Computed values

r2SCAN+rVV10 run on P42/n Ag4SiO4(101) on R-3m Sb2Te3(0001) finished: ideal work of separation (W_sep) = 0.765 J m-2, minimum distance across the interface d_min = 2.68 Å, interface dipole = 0.446 eV
r2SCAN+rVV10 run on cesium bromide (100) grown on antimony selenide (100) finished: ideal work of separation (W_sep) = 0.134 J m-2, minimum distance across the interface d_min = 3.58 Å, interface dipole = -0.490 eV
r2SCAN+rVV10 run on indium arsenide (110) grown on Ba₄Ta₂O₉(0001), fit 2 finished: ideal work of separation (W_sep) = 0.591 J m-2, minimum distance across the interface d_min = 2.13 Å, interface dipole = 2.65 eV
r2SCAN+rVV10 run on barium telluride (100) grown on platinum diphosphide (100) finished: ideal work of separation (W_sep) = 0.726 J m-2, minimum distance across the interface d_min = 2.56 Å, interface dipole = -1.99 eV